Calculated properties

We ran DFT-r2SCAN on TiTa2Mo4 [C2/m] and found that its mean bond length between the Mo site and its 14 nearest neighbours is 2.942 Å.